Simulation summary

compound & case & functional & remark & E$_{B}$(Ta 4f7/2) (E$_{F}$ = 0, calibrated to one experimental line) [eV] & Ta 4f7/2 binding energy shift relative to the substrate peak [eV] & initial-state contribution to the Ta 4f7/2 core-level shift relative to the substrate peak [eV] & relaxation contribution to the Ta 4f7/2 chemical shift with respect to the substrate peak [eV] \\
\hline
clean Ta(110) & surface Ta atom (bonded to 10 Ta, and to Mo and Cl of the adsorbate; level with the adsorbate-free surface's top heavy atom) beside reacted MoCl5 (split into Mo (on Ta) and 5 × Cl (on Ta)), 0.81 nm⁻² coverage & r2SCAN ΔSCF on r2SCAN+rVV10 geometries & its lab check passed, but had no case like this; other products may be lower & 21.91 & 0.35 & 0.27 & 0.08 \\